Computed values

Crystal  Space group  System  Theory  Remark  Result
HfO2  Pca2_1, no. 29  complex formed by zirconium incorporated on the hafnium sublattice and yttrium incorporated on the hafnium sublattice, charge +1, spin 1, about C1 symmetry, nucleus: O with 3 Hf at 2.06 to 2.30 Å and 1 O at 2.31 Å, 2.81 Å from the atom with the most spin  r2SCAN on HSE06 geometries  the electron may be partly the host's own; in a test radical the isotropic part was over 25% off the all-electron value  ¹⁷O isotropic hyperfine coupling constant -29.8 MHz; anisotropic part b of the ¹⁷O hyperfine interaction (A∥ = a_iso + 2b) -28.5 MHz
m-ZrO2  -  complex formed by the fluorine interstitial and niobium incorporated on the zirconium sublattice, charge -2, spin 1, about C1 symmetry, nucleus: O with 3 Zr at 2.15 to 2.26 Å and 1 Nb at 2.18 Å, 2.18 Å from the atom with the most spin  r2SCAN on HSE06 geometries  in a test radical the isotropic part was over 25% off the all-electron value  ¹⁷O isotropic hyperfine coupling constant -1.91 MHz; anisotropic part b of the ¹⁷O hyperfine interaction (A∥ = a_iso + 2b) 1.90 MHz
ZnO  -  osmium incorporated on the zinc sublattice, charge +3, spin 1/2, about Cs symmetry, nucleus: O with 1 Os at 1.85 Å and 3 Zn at 2.12 to 2.19 Å, 1.85 Å from the atom with the most spin, mean of 2 alike  DD-PBE0 on HSE06 geometries  -  ¹⁷O isotropic hyperfine coupling constant -1.95 MHz; anisotropic part b of the ¹⁷O hyperfine interaction (A∥ = a_iso + 2b) -5.99 MHz; ¹⁷O quadrupole coupling constant 6.19 MHz; Voronoi atomic spin population ρ 0.022 electrons
corundum (Al2O3)  -  complex formed by the hydrogen interstitial and zinc incorporated on the aluminum sublattice, charge -1, spin 1/2, about C3 symmetry, nucleus: O with 4 Al at 1.82 to 2.03 Å, 4.27 Å from the atom with the most spin, mean of 3 alike  r2SCAN on HSE06 geometries  this charge is never the stable one; in a test radical the isotropic part was over 25% off the all-electron value  ¹⁷O isotropic hyperfine coupling constant -2.44 MHz; anisotropic part b of the ¹⁷O hyperfine interaction (A∥ = a_iso + 2b) -0.49 MHz
MgO  -  complex formed by sodium incorporated on the magnesium sublattice and nitrogen incorporated on the oxygen sublattice, charge +3, spin 1/2, about C1 symmetry, nucleus: O with 6 Mg at 1.89 to 2.22 Å, 2.98 Å from the atom with the most spin  DD-PBE0 on HSE06 geometries  -  ¹⁷O isotropic hyperfine coupling constant -0.72 MHz; anisotropic part b of the ¹⁷O hyperfine interaction (A∥ = a_iso + 2b) -1.28 MHz; ¹⁷O quadrupole coupling constant 0.41 MHz; Voronoi atomic spin population ρ 0.005 electrons
β-Ga2O3  C2/m  Li on Ga's site next to S on O's site, charge +1, spin 1/2, on the Ga site with 4 O at a mean 1.84 Å and the O site with 3 Ga at a mean 1.91 Å, about C1 symmetry, nucleus: O with 1 S at 1.59 Å, 1 Ga at 1.94 Å and 1 Li at 1.94 Å, 1.59 Å from the atom with the most spin  PBEsol on HSE06 geometries  this charge is never the stable one  ¹⁷O isotropic hyperfine coupling constant -6.63 MHz; anisotropic part b of the ¹⁷O hyperfine interaction (A∥ = a_iso + 2b) -23.6 MHz; ¹⁷O quadrupole coupling constant -9.38 MHz; Voronoi atomic spin population ρ 0.137 electrons
HfZrO4  Pc  Ti on Hf's site next to Y on Hf's site, polar orthorhombic phase, Hf and Zr in alternate (001) planes, charge 0, spin 1/2, about C1 symmetry, nucleus: O with 1 Hf at 2.13 Å, 1 Ti at 2.14 Å, 1 O at 2.26 Å and 1 Zr at 2.27 Å, with the most spin  DD-PBE0 on HSE06 geometries  a lower, rearranged state exists  ¹⁷O isotropic hyperfine coupling constant -55.7 MHz; anisotropic part b of the ¹⁷O hyperfine interaction (A∥ = a_iso + 2b) -93.4 MHz; ¹⁷O quadrupole coupling constant -9.08 MHz; Voronoi atomic spin population ρ 0.596 electrons
zircon-type HfSiO4  -  complex formed by the hydrogen interstitial and aluminum incorporated on the silicon sublattice, charge +1, spin 1/2, about C1 symmetry, nucleus: O with 1 Al at 1.81 Å and 2 Hf at 2.20 to 2.33 Å, with the most spin  PBEsol on HSE06 geometries  -  ¹⁷O isotropic hyperfine coupling constant -18.7 MHz; anisotropic part b of the ¹⁷O hyperfine interaction (A∥ = a_iso + 2b) -68.1 MHz; ¹⁷O quadrupole coupling constant -6.49 MHz; Voronoi atomic spin population ρ 0.466 electrons
rutile GeO2  P42/mnm  As on Ge's site, charge 0, spin 1/2, about D2h symmetry, nucleus: O with 2 Ge at 1.87 Å and 1 As at 1.95 Å, 1.95 Å from the atom with the most spin, mean of 2 alike  DD-PBE0 on HSE06 geometries  this charge is never the stable one  ¹⁷O isotropic hyperfine coupling constant -116 MHz; anisotropic part b of the ¹⁷O hyperfine interaction (A∥ = a_iso + 2b) -11.1 MHz; ¹⁷O quadrupole coupling constant 8.17 MHz; Voronoi atomic spin population ρ 0.072 electrons
alpha-quartz SiO2  -  complex formed by an oxygen interstitial and hafnium incorporated on the silicon sublattice, charge +2, spin 1, about C1 symmetry, nucleus: O with 2 Si at 1.57 to 1.64 Å, 3.14 Å from the atom with the most spin  PBEsol on HSE06 geometries  -  ¹⁷O isotropic hyperfine coupling constant -3.21 MHz; anisotropic part b of the ¹⁷O hyperfine interaction (A∥ = a_iso + 2b) -1.31 MHz; ¹⁷O quadrupole coupling constant -5.02 MHz; Voronoi atomic spin population ρ 0.013 electrons
4H-SiC  -  complex formed by oxygen incorporated on the carbon sublattice and a carbon-on-silicon antisite defect, 4H polytype, charge +1, spin 1/2, on the hexagonal site of C and the quasi-cubic site of Si, about Cs symmetry, nucleus: O with 3 Si at 1.83 Å, part of the defect, 2.79 Å from the atom with the most spin  PBEsol on HSE06 geometries  -  ¹⁷O isotropic hyperfine coupling constant -45.6 MHz; anisotropic part b of the ¹⁷O hyperfine interaction (A∥ = a_iso + 2b) -1.13 MHz; ¹⁷O quadrupole coupling constant 6.31 MHz; Voronoi atomic spin population ρ 0.019 electrons